Task: estimate the r²SCAN+rVV10 result for the (40-1) surface of Sb3Te2Se2 [C2/m].
Answer: γ_surf 0.26 J/m^2

Task: estimate the r2SCAN meta-GGA result for the (001) face of C5Ti4W [I4/m, No. 87].
Answer: γ_surf 1.60 J/m^2

Q: What does r2SCAN meta-GGA give for the (112) face of BaGa3Zn [I4mm, No. 107]?
A: The γ_surf is 0.72 J/m^2.

Task: estimate the r²SCAN+rVV10 result for the (100) face of AlCNSi [Pmn21, No. 31].
Answer: γ_surf 2.81 J/m^2

Q: What does r2SCAN meta-GGA give for the (210) face of S4SiSr2 [Pnma, No. 62]?
A: The γ_surf is 0.56 J/m^2.

Task: estimate the r2SCAN meta-GGA result for the (100) face of As2In3LiS2 [P-4m2, No. 115] (remark: may be polar).
Answer: γ_surf 0.62 J/m^2

Q: What does r2SCAN meta-GGA give for the (100) face of PdS32Y16Zn7 [P-43m, No. 215]?
A: The γ_surf is 0.60 J/m^2.

Task: estimate the DFT (PBEsol) result for the (210) face of Hf2Si2Ti [P4/mbm, No. 127].
Answer: γ_surf 2.47 J/m^2

Task: estimate the r2SCAN meta-GGA result for the (20-21) face of CdCuSm [P-62m, No. 189].
Answer: γ_surf 1.12 J/m^2

Task: estimate the r2SCAN meta-GGA result for the (103) face of CdMgS4Zn2 [I-42m, No. 121].
Answer: γ_surf 0.70 J/m^2

Q: What does r2SCAN meta-GGA give for the (11-23) face of CuRh3Sr2 [R-3m, No. 166]?
A: The γ_surf is 1.17 J/m^2.

Q: What does r2SCAN meta-GGA give for the (013) surface of ZrVW [Imma]?
A: The γ_surf is 2.61 J/m^2.

Task: estimate the r2SCAN meta-GGA result for the (10-1) face of Al2Fe3Si3 [P-1, No. 2] (no spin).
Answer: γ_surf 2.04 J/m^2

Task: estimate the r2SCAN meta-GGA result for the (010) face of AuCa2Zn5 [Cmcm, No. 63].
Answer: γ_surf 0.84 J/m^2

Q: What does r2SCAN meta-GGA give for the (111) surface of LiIrAl2 [Fm-3m]?
A: The γ_surf is 1.35 J/m^2.

Task: estimate the r²SCAN+rVV10 result for the (010) face of Hg2S3Zn [Cc, No. 9].
Answer: γ_surf 0.45 J/m^2

Q: What does r2SCAN meta-GGA give for the (110) surface of Ag2CdGeS4 [Pmn21]?
A: The γ_surf is 0.28 J/m^2.

Q: What does r2SCAN meta-GGA give for the (112) surface of CaSiO3 [Imma]?
A: The γ_surf is 1.07 J/m^2.

Task: estimate the DFT (PBEsol) result for the (107) face of Bi2SrZn [I4/mmm, No. 139].
Answer: γ_surf 0.53 J/m^2

Q: What does r2SCAN meta-GGA give for the (01-12) face of BaLa2O2 [P-3m1, No. 164]?
A: The γ_surf is 0.34 J/m^2.

Task: estimate the r²SCAN+rVV10 result for the (001) face of CsI3P [P21/c, No. 14].
Answer: γ_surf 0.14 J/m^2

Q: What does r2SCAN meta-GGA give for the (110) face of CsN3O4 [Pca21, No. 29]?
A: The γ_surf is 0.17 J/m^2.

Task: estimate the r2SCAN meta-GGA result for the (001) face of Co3Ge4Zr2 [Cmce, No. 64] (no spin).
Answer: γ_surf 1.74 J/m^2

Q: What does r²SCAN+rVV10 give for the (10-10) surface of HfP [P-6m2]?
A: The γ_surf is 2.09 J/m^2.

Q: What does r2SCAN meta-GGA give for the (130) face of Cd7Hg8NiO16 [C2/m, No. 12]?
A: The γ_surf is 0.49 J/m^2.

Task: estimate the r2SCAN meta-GGA result for the (110) face of CuNi4U [F-43m, No. 216].
Answer: γ_surf 2.18 J/m^2

Q: What does r2SCAN meta-GGA give for the (100) surface of TbCoC2 [Amm2] (no spin)?
A: The γ_surf is 1.96 J/m^2.

Q: What does r2SCAN meta-GGA give for the (10-13) face of ordered Hf0.5Zr0.5 [P-6m2, No. 187]?
A: The γ_surf is 1.98 J/m^2.

Task: estimate the r²SCAN+rVV10 result for the (120) face of As4Se4 [P21/c, No. 14].
Answer: γ_surf 0.21 J/m^2

Q: What does r2SCAN meta-GGA give for the (110) face of HfO4W [P2/c, No. 13]?
A: The γ_surf is 0.54 J/m^2.

Task: estimate the r2SCAN meta-GGA result for the (210) surface of YGaN2 [Pna21].
Answer: γ_surf 1.39 J/m^2

Q: What does r2SCAN meta-GGA give for the (110) face of orthorhombic N2SiZn [Pna21, No. 33]?
A: The γ_surf is 2.08 J/m^2.